{"compound": "AgCrRh2", "space_group": "P4/mmm, #123", "method": "PBEsol", "bulk modulus K [GPa]": 215}
{"compound": "La3AgN3", "space_group": "P4/mmm", "method": "HSE06", "bulk modulus K [GPa]": 117}
{"compound": "KCuF6", "space_group": "R-3, #148", "method": "HSE06", "bulk modulus K [GPa]": 13}
{"compound": "VPd6Au2", "space_group": "C2/m, #12", "method": "MACE-MPA-0 (machine-learned potential)", "bulk modulus K [GPa]": 153}
{"compound": "Ba2SnGeO6", "space_group": "P4/mmm", "method": "rigid-ion Morse (force field)", "bulk modulus K [GPa]": 167}
{"compound": "RbLiGeF6", "space_group": "P312", "method": "BEEF-vdW", "bulk modulus K [GPa]": 27}
{"compound": "Na2ZnSnCl6", "space_group": "R3, #146", "method": "PBEsol", "bulk modulus K [GPa]": 32}
{"compound": "Pb3CdSSe3", "space_group": "Cm, #8", "method": "MACE-MPA-0 (machine-learned potential)", "bulk modulus K [GPa]": 42}